Computed values

DD-RSH-CAM run on cristobalite-like GeSe2 (I-42d), interstitial B finished: distance from the B atom to its nearest neighbour, Se (charge +3) = 2.14 Å, distance from the B atom to its nearest neighbour, Se (charge 0) = 1.90 Å, distance from the B atom to its nearest neighbour, Se (charge -1) = 1.90 Å